First-principles data

Hf2ON2 [P1], (11-3) surface / HSE06, as a correction to r2SCAN+rVV10 / ionisation energy by HSE06 6.12 eV / electron affinity by HSE06 at the most stable face 3.06 eV
MgZrN2 [I41/amd], (001) surface / HSE06, as a correction to r2SCAN+rVV10 / ionisation energy by HSE06 4.77 eV / electron affinity by HSE06 3.24 eV
chalcopyrite CuGaTe2 [I-42d], (110) surface / HSE06, as a correction to r2SCAN+rVV10 / ionisation energy by HSE06 5.11 eV / electron affinity by HSE06 3.54 eV
tetragonal Be1 Ge1 P2(110) slab [I-42d] / HSE06, as a correction to r2SCAN+rVV10 / ionisation energy by HSE06 5.80 eV / electron affinity by HSE06 4.20 eV
wurtzite-derived Zn$_{2}$PN$_{3}$(100) slab / HSE06, as a correction to r2SCAN+rVV10 / ionisation energy by HSE06 5.92 eV / electron affinity by HSE06 at the most stable face 1.69 eV
monoclinic Gd1 O9 Ta3(10-2) slab [P2$_{1}$/m] / HSE06, as a correction to r2SCAN+rVV10 / ionisation energy by HSE06 8.67 eV / electron affinity by HSE06 at the most stable face 3.75 eV
orthorhombic In4 P1 Sb3(010) slab [Pmm2] / HSE06, as a correction to r2SCAN+rVV10 / ionisation energy by HSE06 4.75 eV / electron affinity by HSE06 at the most stable face 4.29 eV
rhombohedral Ga1 In1 O4 Zn1(11-20) slab [R3m] / HSE06, as a correction to r2SCAN+rVV10 / ionisation energy by HSE06 6.95 eV / electron affinity by HSE06 at the most stable face 3.81 eV
triclinic Al3 Ca3 N5(001) slab [P-1], atoms: as cut / HSE06, as a correction to r2SCAN / ionisation energy by HSE06 6.39 eV / electron affinity by HSE06 2.56 eV
cubic Hg3 Mg1 Te4(100) slab [P-43m] / HSE06, as a correction to r2SCAN+rVV10 / ionisation energy by HSE06 5.40 eV / electron affinity by HSE06 at the most stable face 4.64 eV
tetragonal S4 Se1 Zn5(1110) slab [I-4m2] / HSE06, as a correction to r2SCAN+rVV10 / ionisation energy by HSE06 6.57 eV / electron affinity by HSE06 at the most stable face 3.44 eV
rhombohedral O12 Sc6 W1(0001) slab [R-3] / HSE06, as a correction to r2SCAN+rVV10 / ionisation energy by HSE06 7.75 eV / electron affinity by HSE06 at the most stable face 3.07 eV
orthorhombic Al1 Cs2 Na1 P2(010) slab [Ibam] / HSE06, as a correction to r2SCAN+rVV10 / ionisation energy by HSE06 1.67 eV / electron affinity by HSE06 at the most stable face -0.59 eV
beta-Li$_{2}$BeSiO$_{4}$(010) slab / HSE06, as a correction to r2SCAN+rVV10 / ionisation energy by HSE06 7.90 eV / electron affinity by HSE06 -0.18 eV
monoclinic Mg1 O6 Sr2 Te1(110) slab [C2/m] / HSE06, as a correction to r2SCAN+rVV10 (remark: about 2.4 eV more on a face of like energy) / ionisation energy by HSE06 5.33 eV / electron affinity by HSE06 at the most stable face 0.31 eV
columbite-type MgNb$_{2}$O$_{6}$(010) slab / HSE06, as a correction to r2SCAN+rVV10 (remark: about 0.7 eV less on a face of like energy) / ionisation energy by HSE06 8.54 eV / electron affinity by HSE06 3.34 eV